Computed values

## gas-phase reaction of NiCl2 with CH4 giving the oxidative-addition product NiH(CH3)Cl2
PBE0-D3(BJ)//ωB97X-D3(BJ) results
remark: the same calculation in ωB97M-V missed its lab check on activation energies
activation enthalpy at 298 K (from separated reactants, triplet path): 262.3 kJ/mol

## the gas-phase protolysis SiH3N(CH3)2 + PH3 → PH2SiH3 + HN(CH3)2
r2SCAN-D4//ωB97X-D3(BJ) results
remark: the same calculation in ωB97M-V missed its lab check on activation energies
activation enthalpy at 298 K (from separated reactants, singlet path): 117.2 kJ/mol

## gas-phase ligand-exchange reaction SiHCl3 + In(CH3)3 → SiCl3CH3 + InH(CH3)2
CCSD(T)//ωB97X-D3(BJ) results
remark: not checked against measurements; its basis overbinds saddles with such heavy atoms, so the barrier is probably too low
activation enthalpy at 298 K (from separated reactants, singlet path): 86.1 kJ/mol

## gas-phase addition pathway from WOF4 + Si2H6 to W(SiH3O)(SiH3)F4
ωB97M-V//ωB97X-D3(BJ) (ωB97X-V for some structures) results
remark: not checked against measurements
activation enthalpy at 298 K (from separated reactants, singlet path): 157.5 kJ/mol

## gas-phase reaction W(CH3O)Br4 + CH3OH → W(CH3O)2Br3 + HBr
ωB97M-V//ωB97X-D3(BJ) results
remark: this method missed its lab check on activation energies; strong spin-orbit coupling is left out
activation enthalpy at 298 K (from separated reactants, doublet path): -21.2 kJ/mol

## abstraction reaction Nb(CH3)3Cl2 + OH → Nb(CH2)(CH3)2Cl2 + H2O in the gas phase
PW6B95-D3(BJ)//ωB97X-D3(BJ) results
remark: the same calculation in ωB97M-V missed its lab check on activation energies
activation enthalpy at 298 K (from separated reactants, doublet path): -15.1 kJ/mol

## gas-phase reaction of IrH(CO)3 with CH4 giving the oxidative-addition product IrH2(CH3)(CO)3
PW6B95-D3(BJ)//ωB97X-D3(BJ) results
remark: the same calculation in ωB97M-V missed its lab check on activation energies
activation enthalpy at 298 K (from separated reactants, singlet path): 108.4 kJ/mol

## gas-phase oxygen transfer Rh(acac) + N2O → RhO(acac) + N2, acac: acetylacetonate
PBE0-D3(BJ)//ωB97X-D3(BJ) results
remark: the same calculation in ωB97M-V missed its lab check on activation energies; a ground state's spin is unsure; a lower saddle may exist; a far lower saddle may exist
activation enthalpy at 298 K (from separated reactants, triplet path): 0.3 kJ/mol

## gas-phase protolysis Ru(EtCp)(dmpd) + HI → Ru(dmpd)I + EtCpH, EtCpH: 1-ethylcyclopentadiene, dmpd: 2,4-dimethylpentadienyl
ωB97M-V//ωB97X-D3(BJ) results
remark: this method missed its lab check on activation energies; a structure keeps a stray imaginary mode; a lower saddle may exist
activation enthalpy at 298 K (from separated reactants, singlet path): 163.0 kJ/mol

## gas-phase oxidative addition Ru(PhEt) + HF → RuH(PhEt)F, PhEt: ethylbenzene
PBE0-D3(BJ)//ωB97X-D3(BJ) (ωB97X-V for some structures) results
remark: the same calculation in ωB97M-V missed its lab check on activation energies
activation enthalpy at 298 K (from separated reactants, triplet path): 25.8 kJ/mol

## gas-phase protolytic ligand exchange between Ga(CH3)3 and CH3C(O)OH forming Ga(CH3C(O)O)(CH3)2 and CH4
PBE0-D3(BJ)//ωB97X-D3(BJ) results
remark: the same calculation in ωB97M-V missed its lab check on activation energies
activation enthalpy at 298 K (from separated reactants, singlet path): -38.8 kJ/mol

## gas-phase abstraction Cu(hfac)(cod) + H → Cu(cyclo[CH2CH2CHCHCH2CHCHCH])(hfac) + H2, cod: 1,5-cyclooctadiene, hfac: hexafluoroacetylacetonate
PW6B95-D3(BJ)//ωB97X-D3(BJ) results
remark: the same calculation in ωB97M-V missed its lab check on activation energies
activation enthalpy at 298 K (from separated reactants, doublet path): 7.1 kJ/mol